r2SCAN meta-GGA run on ZnRh2Ta (I4/mmm, tetragonal), (100)-oriented surface, t_film = 10.2 Å finished: surface energy = 2.6 J/m²
PBEsol+DMFT run on Al6CuRu5 (Immm, orthorhombic) finished: largest screened d-shell local moment in the paramagnetic phase = 0.108 μ_B, maximum short-time (τ = 0) d-shell moment = 1.368 μ_B
HSE06 hybrid DFT run on La4PoTe3 (Pm-3m, cubic), neutral Te monovacancy (VTe), 32-site supercell finished: D(E) averaged from about 0.4 eV below to about 0.4 eV above EF = 0.588 states/eV per atom
PET-MAD-S 1.6 (machine-learned potential) run on MgSc5Ir4 (P4/mmm), (110) surface, 8.9 Å film finished: surface energy = 1.7 J/m²